Calculated properties

r2SCAN+D3(BJ) predicts that neutral V_Se (site 8 of 8) in ordered Zr0.5Ti0.5SnSe4 in P3m1 (48-atom cell) (remark: doubtful: the moment doesn't fit the electron count, so bands are partly filled on this k-mesh) has a net spin magnetization integrated over the cell of 1.351 μ_B and a highest spin moment of any atom of 0.194 μ_B.
DFT (r2SCAN) gives ordered Hf0.5Ti0.5CoCuAl in P-4m2 a unit-cell edge length a of 4.216 Å and a cell parameter along the c axis of 6.012 Å.
TASK gives the TaV4Mo5(101) surface in P4/mmm (9.0 Å film) a work function Φ of 3.43 eV.
DFT (r2SCAN) predicts that FeNi6 in R-3 has an average DOS within approximately ±0.2 eV of the Fermi level of 0.999 states/eV per atom, an electron spin polarization in an energy window around EF of -70.47 % and a highest spin moment of any atom of 3.146 μ_B.
MS-PBEl gives Ti2C (dititanium carbide) in P-62m an average DOS within approximately ±0.4 eV of the Fermi level of 0.651 states/eV per atom.
DFT (r2SCAN) gives the MoPt4(110) surface in I4/mmm (5.8 Å film) a calculated bandgap energy of 0.00 eV.
HISS gives a sheet of Ga2SnI6 in R3 (2 layers) an electron affinity of 3.41 eV.
HLE17 predicts that PdCu4Sb in F-43m has an average DOS within approximately ±0.4 eV of the Fermi level of 0.391 states/eV per atom.
DFT-LDA gives Ta3NiS6 in P6322 an average DOS within approximately ±0.4 eV of the Fermi level of 0.566 states/eV per atom, an electron spin polarization in an energy window around EF of -3.41 % and a highest spin moment of any atom of 0.542 μ_B.
DFT-LDA gives a (001) film of Co2Pt (about 11 Å thick, with Ni for the outermost Co) a work function Φ of 5.54 eV.
DFT (r2SCAN) gives a neutral In-on-Ti antisite (site 4 of 4) in Ti6InBi in Amm2 (32-atom cell) an average outward displacement of the defect's nearest neighbors of 0.032 Å and a largest displacement of a host atom of 0.194 Å.
DFT (PBEsol) predicts that the (100) surface of CrP in I41md (10.5 Å film) (remark: doubtful) has an average nearest-neighbour interatomic distance of 2.288 Å, a slab thickness between the outermost nuclei of 9.297 Å and a shortest nearest-neighbor distance of 2.250 Å.
DFT (PBEsol) predicts that the (11-20) surface of CoCuAl3 in R3m (5.5 Å film) has a net spin moment of 0.26 Bohr magnetons per atom.
DFT (r2SCAN) predicts that neutral V_B (site 2 of 2) in Ga2BP3 in P3m1 (48-atom cell, from the pure elements) (remark: doubtful) has an E_form of 2.08 eV.
DFT (PBEsol) gives NaBeP in P-6m2 a formation energy of -0.44 eV/atom.
DFT (r2SCAN) predicts that neutral V_Ni in Pd4NiAlP in P4/mmm (28-atom cell) has an average outward displacement of the defect's nearest neighbors of -0.003 Å and a largest displacement of a host atom of 0.079 Å.
v2-sregTM gives the CsCl-type VTc(110) surface (10.6 Å film) a work function Φ of 4.76 eV.
hybrid DFT (HSE06) gives Sn_Sb in ordered TiP0.5Sb0.5 in P63/mmc (1 in 8) a substitutional energy of 0.89 eV.
DFT (r2SCAN) predicts that a neutral Ge vacancy in GeSi7 in Pmn21 (32-atom cell, Si-rich) has an E_form of 3.53 eV.
r2SCAN+D3(BJ)-ATM gives the CsOsNO3(010) surface in Pnma (10.9 Å film) an E_surf of 0.21 J m-2.
DFT (r2SCAN) gives Ga4Al2PAs5 in R3 an atomic volume of 22.4 Å³/atom.
DFT (r2SCAN) predicts that the (11-20) surface of LaFe2Si in R-3m (4.0 Å film) has a net spin moment of 1.24 Bohr magnetons per atom.
hybrid DFT (HSE06) gives Zn substituting for In in Pd6InSb in P-6m2 (1 in 6) an average DOS within approximately ±0.4 eV of the Fermi level of 0.299 states/eV per atom.
hybrid DFT (HSE06) predicts that a neutral Al vacancy (next to 6 Al, 2 Au and 2 Pd) in PdAu2Al6 in C2/m (45-atom cell) has an average DOS within approximately ±0.4 eV of the Fermi level of 0.293 states/eV per atom.
DFT (r2SCAN) gives neutral C_i in Y4SiPTe2 in P2/m (32-atom cell, from the pure elements) an E_form of 1.81 eV.
hybrid DFT (HSE06) gives a neutral Mg vacancy (next to 8 Mg) in D03 Mg3Y in Fm-3m (32-atom cell) an average DOS within approximately ±0.4 eV of the Fermi level of 0.419 states/eV per atom.
r2SCAN+SOC gives the ZrNiGa(10-10) surface in P-62m (17.7 Å film) a work function Φ of 3.81 eV.
rVV10 predicts that a sheet of BiRhBr6 in C2 (2 layers) has an IP of 6.38 eV.
HISS+SOC predicts that ordered HgSe0.5Te0.5 in P-4m2 (remark: doubtful: the gap is so narrow that the bands may be crossed or inverted) has a calculated bandgap energy of 0.14 eV.
DFT (r2SCAN) predicts that W5Ge4Si6 in I4mm has a bulk modulus B of 215 GPa.
PBEsol+DMFT predicts that K2NiF4-type Sr2VO4 has a largest screened d-shell local moment in the paramagnetic phase of 0.694 μ_B and a maximum instantaneous local moment of a d shell of 1.575 μ_B.
DFT (PBEsol) gives the (111) surface of Mg2Rh6C in Fm-3m (9.0 Å film) a work function Φ of 4.77 eV.